Calculated properties

Crystal & System & Method & Remark & Result \\
\hline
a-SiO$_2$ slab carrying 1.4 free OH per nm² of surface & etch step (*O)Si(OH)3 + H2O(g) + H2O(g) → *OH + H2O(g) + Si(OH)4(g) (H2O breaking the last Si-O back bond, with a second H2O as the proton's relay; once the site has reacted with 2 H2O), Si site, reactant r(Si-O) = 1.62, 1.63, 1.63, 1.64 Å, rupture of the 1.64 Å bond, A$_{cell}$ = 1.45 nm² & transition-state theory on rev-vdW-DF2//r2SCAN+rVV10 & r2SCAN+rVV10 missed its lab check on barriers; a higher saddle may lie on the way; one patch of a glass that a learned potential made; one site of one small amorphous model; the barrier may be largely the molecule's release from another site; the products lie above the transition state; the surface is metastable, as it has a lower form & log10 of the rate constant of crossing the barrier in s⁻¹ (from the adsorbed state, 25 °C) -21.7; log10 of the rate constant of crossing the barrier in s⁻¹ (from the adsorbed state, 250 °C) -6.7; log10 of the rate constant of crossing the barrier in s⁻¹ (from the adsorbed state, 600 °C) 1.2 \\
H:Si(100)-2×1 with both atoms of every dimer singly terminated & reaction Si-H* + BCl3 → Si-Cl* + BHCl2 (ligand's swap with surface hydrogen), in-plane supercell area of 1.18 nm² & transition-state theory on r2SCAN+rVV10 & not checked against measurements & log10 of the rate constant of crossing the barrier in s⁻¹ (from the adsorbed state, 300 °C) 5.8; log10 of the rate constant of crossing the barrier in s⁻¹ (from the adsorbed state, 400 °C) 6.7 \\